{"formula": "diamond cubic Si", "sg": "Fd-3m", "case": "S on Si's site next to a vacancy of Si, charge -1, spin 1/2, about Cs symmetry, nucleus: Si with 4 Si at 2.36 Å, 4.09 Å from the atom with the most spin, mean of 2 alike", "xc": "r2SCAN on HSE06 geometries", "remark": "sensitive to the k-mesh; the isotropic part lacks core polarization", "²⁹Si isotropic hyperfine coupling constant [MHz]": -19.2, "anisotropic part b of the silicon-29 hyperfine interaction (where A∥ = a + 2b) [MHz]": -2.02}
{"formula": "3C-SiC", "sg": "F-43m", "case": "interstitial C, 3C polytype, charge +1, spin 1/2, about D2 symmetry, nucleus: Si with 4 C at 1.87 to 1.89 Å, 7.35 Å from the atom with the most spin, mean of 4 alike", "xc": "HSE06", "remark": "the isotropic part lacks core polarization", "²⁹Si isotropic hyperfine coupling constant [MHz]": -6.62, "anisotropic part b of the silicon-29 hyperfine interaction (where A∥ = a + 2b) [MHz]": -0.17}
{"formula": "zinc-blende SiGe", "case": "interstitial hydrogen atom (H_i), an ordered alloy, charge 0, spin 1/2, about C3v symmetry, nucleus: Si with 4 Ge at 2.40 to 2.42 Å, 2.41 Å from the atom with the most spin, mean of 3 alike", "xc": "PBEsol on HSE06 geometries", "remark": "this charge is never the stable one; probably depends on the cell's size; sensitive to the k-mesh; the isotropic part lacks core polarization", "²⁹Si isotropic hyperfine coupling constant [MHz]": -1.29, "anisotropic part b of the silicon-29 hyperfine interaction (where A∥ = a + 2b) [MHz]": -1.76}
{"formula": "zircon-type hafnium(IV) silicate", "case": "vacancy on the silicon sublattice (V_Si), charge -3, spin 1/2, about Cs symmetry, nucleus: Si with 4 O at 1.62 to 1.63 Å, 3.73 Å from the atom with the most spin", "xc": "DD-PBE0 on HSE06 geometries", "remark": "this charge is never the stable one; the isotropic part lacks core polarization", "²⁹Si isotropic hyperfine coupling constant [MHz]": -25.8, "anisotropic part b of the silicon-29 hyperfine interaction (where A∥ = a + 2b) [MHz]": -2.77}
{"formula": "alpha-quartz silicon(IV) oxide", "case": "vacancy-magnesium pair (V_O–Mg_Si), charge +1, spin 1/2, about C1 symmetry, nucleus: Si with 4 O at 1.58 to 1.81 Å, part of the defect, 5.81 Å from the atom with the most spin", "xc": "DD-PBE0 on HSE06 geometries", "remark": "HSE06, which gave the structure, may spread the hole too far; the isotropic part lacks core polarization", "²⁹Si isotropic hyperfine coupling constant [MHz]": -0.02, "anisotropic part b of the silicon-29 hyperfine interaction (where A∥ = a + 2b) [MHz]": -0.07}
{"formula": "β-Si3N4", "sg": "P63/m", "case": "Si on N's site next to interstitial H, charge +1, spin 1/2, on the N site with 3 Si at a mean 1.74 Å, about Cs symmetry, nucleus: Si with 1 H at 1.47 Å and 3 Si at 2.19 to 2.36 Å, part of the defect and with the most spin", "xc": "HSE06", "remark": "this charge is never the stable one; the isotropic part lacks core polarization", "²⁹Si isotropic hyperfine coupling constant [MHz]": -273, "anisotropic part b of the silicon-29 hyperfine interaction (where A∥ = a + 2b) [MHz]": -58.0}
{"formula": "Si2N2O", "sg": "Cmc21", "case": "C on N's site next to a vacancy of N, charge +3, spin 1/2, about C1 symmetry, nucleus: Si with 1 O at 1.61 Å and 3 N at 1.71 to 1.74 Å, 4.43 Å from the atom with the most spin", "xc": "HSE06", "remark": "the isotropic part lacks core polarization", "²⁹Si isotropic hyperfine coupling constant [MHz]": -4.93, "anisotropic part b of the silicon-29 hyperfine interaction (where A∥ = a + 2b) [MHz]": -0.64}